Calculated properties

Q: What does GGA-PBEsol give for La substituting for In in indium gallium zinc oxide [R3m] (ordered model, neutral) (remark: its small supercell probably lowers the symmetry)?
A: The smallest eigenvalue of the on-site force-constant matrix of La is 7.7 eV/Å², the intermediate principal value of the onsite force-constant tensor Φ_ii of the lanthanum atom is 16.7 eV/Å² and the on-site IFC of La (stiffest axis) is 16.7 eV/Å².

Task: estimate the GGA-PBEsol result for the band of the rock of CH3 bonded to C (mixed with the wag of CH2 bonded to C and Si; one mode per cell) at the reacting site after the step O-H* + Si(nPr)(OMe)3 → O-Si(nPr)(OMe)2* + MeOH on SiO₂(101) (α-cristobalite, 4.9 single silanols/nm²) (1.6 nm² cell) (remark: not checked against measurements; the product may have lower forms; rough, from few k-points).
Answer: IR intensity per cell summed over both in-plane directions 3.5 km/mol